Q: What does DFT-PBEsol give for Lu2MgSiO6 [No. 148]?
A: The B_0 is 155 GPa.

Task: estimate the HISS result for NiCs2F5 [No. 123].
Answer: B_0 25 GPa